{"formula": "tetragonal copper tantalum selenide", "sg": "I-42m", "xc": "r²SCAN+rVV10", "crystal density [g/cm³]": 6.65, "decomposition energy ΔEd (compound minus competing phases) [meV atom⁻¹]": 154, "cohesive energy of the solid [eV per atom]": 4.36}
{"formula": "tetragonal La-Sc-Pd compound LaScPd", "sg": "P4/nmm", "xc": "DFT-r2SCAN", "crystal density [g/cm³]": 6.35, "decomposition energy ΔEd (compound minus competing phases) [meV atom⁻¹]": 7, "N(EF) [per eV per atom]": 1.09}
{"formula": "triclinic hafnium zirconium oxide HfZr3O8", "sg": "P-1", "xc": "DFT-r2SCAN", "crystal density [g/cm³]": 6.84, "decomposition energy ΔEd (compound minus competing phases) [meV atom⁻¹]": 0, "cohesive energy of the solid [eV per atom]": 7.60}
{"formula": "orthorhombic neodymium nickel silicide NdNiSi2", "sg": "Cmcm", "xc": "DFT-r2SCAN", "crystal density [g/cm³]": 6.26, "decomposition energy ΔEd (compound minus competing phases) [meV atom⁻¹]": -32, "N(EF) [per eV per atom]": 0.40}
{"formula": "monoclinic copper zinc indium sulfide Cu2ZnIn2S5", "sg": "Cm", "xc": "DFT-r2SCAN", "crystal density [g/cm³]": 4.63, "decomposition energy ΔEd (compound minus competing phases) [meV atom⁻¹]": 12, "cohesive energy of the solid [eV per atom]": 3.58}
{"formula": "Fe4Ir", "sg": "I4/m", "xc": "DFT-r2SCAN", "crystal density [g/cm³]": 11.10, "decomposition energy ΔEd (compound minus competing phases) [meV atom⁻¹]": 5, "cohesive energy of the solid [eV per atom]": 5.28, "N(EF) [per eV per atom]": 0.43}
{"formula": "triclinic silver chloride Ag5Cl7", "sg": "P-1", "xc": "r²SCAN+rVV10", "crystal density [g/cm³]": 4.88, "decomposition energy ΔEd (compound minus competing phases) [meV atom⁻¹]": -2, "cohesive energy of the solid [eV per atom]": 2.74, "N(EF) [per eV per atom]": 0.22}
{"formula": "monoclinic Ta-Mo compound TaMo7", "sg": "C2/m", "xc": "DFT-r2SCAN", "crystal density [g/cm³]": 11.14, "decomposition energy ΔEd (compound minus competing phases) [meV atom⁻¹]": 4, "cohesive energy of the solid [eV per atom]": 5.99, "N(EF) [per eV per atom]": 0.48}
{"formula": "orthorhombic yttrium aluminum telluride Y2AlTe", "sg": "Cmcm", "xc": "r²SCAN+rVV10", "crystal density [g/cm³]": 5.11, "decomposition energy ΔEd (compound minus competing phases) [meV atom⁻¹]": -18, "cohesive energy of the solid [eV per atom]": 4.81, "N(EF) [per eV per atom]": 0.60}
{"formula": "tetragonal lead silicide PbSi3", "sg": "P-4m2", "xc": "r²SCAN+rVV10", "crystal density [g/cm³]": 5.01, "decomposition energy ΔEd (compound minus competing phases) [meV atom⁻¹]": 295, "cohesive energy of the solid [eV per atom]": 4.09, "N(EF) [per eV per atom]": 0.04}
{"formula": "monoclinic Ca-Rh-Ga compound Ca3RhGa3", "sg": "C2/m", "xc": "DFT-r2SCAN", "crystal density [g/cm³]": 4.39, "decomposition energy ΔEd (compound minus competing phases) [meV atom⁻¹]": 24, "cohesive energy of the solid [eV per atom]": 3.50, "N(EF) [per eV per atom]": 0.60}
{"formula": "orthorhombic titanium zinc oxide Ti3ZnO", "sg": "Cmcm", "xc": "DFT-r2SCAN", "crystal density [g/cm³]": 5.58, "decomposition energy ΔEd (compound minus competing phases) [meV atom⁻¹]": 0, "cohesive energy of the solid [eV per atom]": 4.98, "N(EF) [per eV per atom]": 0.62}
{"formula": "La4P3Se", "sg": "Cmmm", "xc": "DFT-r2SCAN", "crystal density [g/cm³]": 5.39, "decomposition energy ΔEd (compound minus competing phases) [meV atom⁻¹]": 1, "cohesive energy of the solid [eV per atom]": 5.54, "N(EF) [per eV per atom]": 0.25}
{"formula": "monoclinic Li3Zn2SbO6", "sg": "C2/m", "xc": "DFT-r2SCAN", "crystal density [g/cm³]": 5.32, "decomposition energy ΔEd (compound minus competing phases) [meV atom⁻¹]": 13, "cohesive energy of the solid [eV per atom]": 4.15}
{"formula": "tetragonal indium aluminum phosphide In3AlP4", "sg": "I-42m", "xc": "r²SCAN+rVV10", "crystal density [g/cm³]": 4.27, "decomposition energy ΔEd (compound minus competing phases) [meV atom⁻¹]": 2, "cohesive energy of the solid [eV per atom]": 3.68}
{"formula": "rhombohedral Bi2Ge3Te6", "sg": "R3m", "measured": "density = 7.15 g/cm³ (directly measured density)", "xc": "r²SCAN+rVV10", "crystal density [g/cm³]": 6.93, "decomposition energy ΔEd (compound minus competing phases) [meV atom⁻¹]": 58, "cohesive energy of the solid [eV per atom]": 3.05, "N(EF) [per eV per atom]": 0.10}